First-principles data

formula	symmetry	theory	formation energy [eV per atom]
VMnRuSi	F-43m	r2SCAN	-0.5
OsSiTe	P2_1/c	r2SCAN+rVV10	-0.1
C12H9BNF5	P1	r2SCAN+rVV10	-0.3
HgGa2Te2	P-6m2	r2SCAN	-0.3